DFT results

moncheite (platinum ditelluride) was studied in DFT (PBEsol), where its unit-cell parameter a equals 4.038 Å, its lattice constant c equals 5.108 Å, its D_calc equals 10.37 g/cm³, its nearest-neighbor distance averaged over all atoms equals 2.692 Å and its closest atom–atom distance equals 2.692 Å. As measured, it has a = 4.01, c = 5.2 Å (CdI2 type (C6)) and a density of 10.16 g/cm³ (moncheite).
Within HSE06 hybrid DFT, wurtzite MgO (P63mc) is found to have a computed band gap E_g of 5.1 eV. Experimentally, MgO (phase not stated) has a band gap of 7.8 eV (bulk value, approximate).
Within DFT (PBE), the (100) surface plane of RbTlO (No. 129) (slab thickness = 5.1 Å) is found to have a valence band maximum below the vacuum level of 3.6 eV.
Within DFT-LDA, a sheet of WMoO6 (Amm2) (1 layer) (remark: doubtful) is found to have an electron affinity of 8.3 eV.
A neutral Sr interstitial in SrAl2Si2 (P-3m1) (30-atom cell, from the pure elements) was studied in LAK (remark: doubtful: it includes the strain energy of another functional's geometry), where its ΔE_f equals 3.2 eV.
Within AM05, a neutral Cu-on-Al antisite defect (Cu_{Al}) in 2H delafossite copper aluminum dioxide (32-atom supercell) (remark: doubtful: the moment doesn't fit the electron count, so bands are partly filled on this k-mesh) is found to have a net spin magnetic moment per cell of 1.519 μB and a largest local magnetic moment (spin contribution) of 0.679 μB.
Within PBE+D3(BJ), ordered InSe₀.₅S₀.₅ (No. 160) is found to have a harmonic average of the effective mass of holes over crystal directions of 0.170 m_e, a Hill shear modulus of 15.58 GPa, a VRH Young's modulus of 39.57 GPa, an elastic stiffness coefficient c11 of 69.17 GPa and an elastic stiffness coefficient c12 of 22.58 GPa.
Within DFT (PBEsol), a neutral La monovacancy (V_{La}) in hexagonal lanthanum sesquioxide (No. 164) (30-atom supercell) is found to have an average outward relaxation of the first-neighbor shell around the defect of 0.329 Å and a max. displacement of host atoms of 0.908 Å.